Calculated properties

compound	case	functional	remark	result
one He atom on defective freestanding ML h-BN (single V_N)	the relaxed defect's two sides differ, and one is called the upper, in its physisorption well on the upper side	rev-vdW-DF2 on r2SCAN+rVV10 geometries	-	total spin magnetic moment 1 μB
N vacancy near the interface of Al₀.₂₅Ga₀.₇₅N strained in-plane to the GaN(0001) lattice	3.5 Å from interface 1 into the Al₀.₂₅Ga₀.₇₅N facing the Ga-polar (0001) face of GaN, bonded to 1 Al plus 3 Ga	HSE06 hybrid DFT	one site in one model	total spin magnetic moment (q = +3) 0.00 μB; smallest Ga-Ga interatomic distance across the vacant site (charge state +3) 3.85 Å
silicon vacancy close to the Si(001)/HfO₂ interface	in Si, 8.5 Å from interface 1 (upper Si(001) face in contact with HfO₂), site coordinated by 4 Si	HSE06 hybrid DFT	one site in one model; the defect moves or rebonds away from this site	total spin magnetic moment (q = -1) 1 μB; smallest Si-Si interatomic distance across the vacant site (charge state -1) 2.42 Å; peak single-atom spin from Hirshfeld population analysis, on Si, in the -1 charge state 0.45 μB
an O vacancy with added 2 H near the interface of monoclinic HfO2(001) on amorphous SiO2	1.5 Å into the monoclinic HfO2 from interface 1	HSE06 hybrid DFT	one site in one model; the passivant doesn't stay bonded at the defect; its depth differs with its charge	total spin magnetic moment (q = +4) 0.00 μB
one C atom on defective freestanding ML h-BN (single V_B)	atom at the site where it lands	RPBE-D3(0) on r2SCAN+rVV10 geometries	-	total spin magnetic moment 1 μB
H on S's site in free-standing monolayer GaS	-	HSE06 hybrid DFT	such sites, shapes and spins missed their lab check	M_tot (spin only, q = -1) 0.0 μB; H–Ga bond length to the nearest neighbor (q = -1) 1.56 Å; Bader charge on H (q = -1) -0.40 e
V_Zr center (V = vanadium) in free-standing monolayer ZrSe₂ (1T polytype)	-	HSE06 hybrid DFT	such sites, shapes and spins missed their lab check	M_tot (spin only, q = +2) 1 μB; V–Se bond length to the nearest neighbor (q = +2) 2.31 Å; Bader charge on V (q = +2) 1.47 e; M_tot (spin only, q = +1) 2 μB; V–Se bond length to the nearest neighbor (q = +1) 2.44 Å; Bader charge on V (q = +1) 1.39 e
N vacancy with added 2 H near the interface of SiO2 on GaN(1-100)	distance from interface 1 into the GaN: 0.5 Å	HSE06 hybrid DFT	one site in one model; the defect moves or rebonds away from this site	total spin magnetic moment (q = -1) 0.00 μB
C adsorbed on free-standing single-layer 2H-MoTe₂	-	HSE06 hybrid DFT	the same atoms are lower as another defect; such sites, shapes and spins missed their lab check	M_tot (spin only, q = +2) 0.0 μB; C–Mo bond length to the nearest neighbor (q = +2) 2.02 Å; height of carbon above the surface atomic plane of the 2D layer (charge state +2) 0.10 Å; Bader charge on C (q = +2) -1.22 e; M_tot (spin only, q = +1) 1 μB; C–Mo bond length to the nearest neighbor (q = +1) 2.03 Å
O vacancy near the interface of SiO₂ on a Si₀.₇₅Ge₀.₂₅(110) layer strained to the Si lattice	a-SiO₂ side, 0.6 Å from interface 2, site with 2 Si nearest neighbors	HSE06 hybrid DFT	one site in one model	total spin magnetic moment (q = +2) 0.00 μB; smallest Si-Si interatomic distance across the vacant site (charge state +2) 4.73 Å
nitrogen vacancy (V_N) in the vicinity of the Al₂O₃/GaN(0001) interface	depth 6.2 Å in GaN, interface 2 = N-polar (0001̄) GaN meeting Al₂O₃, 4 Ga nearest neighbours	HSE06 hybrid DFT	one site in one model	total spin magnetic moment (q = +2) 1 μB; smallest Ga-Ga interatomic distance across the vacant site (charge state +2) 3.51 Å; peak single-atom spin from Hirshfeld population analysis, on Ga, in the +2 charge state 0.15 μB
carbon interstitial (C_i) in the vicinity of the SiO₂–4H-SiC(11̄00) interface	1.1 Å into the amorphous SiO2 from interface 1, bonded to 1 C + 1 O at charge +2, bonded to 1 O + 2 Si at charge -2	HSE06 hybrid DFT	one site in one model	total spin magnetic moment (q = -1) 1 μB; length of the shortest bond formed by the C atom, with O, charge state -1 1.341 Å; IAO charge on the carbon atom (q = -1) 0.00 e; peak single-atom spin from Hirshfeld population analysis, on C, in the -1 charge state 0.55 μB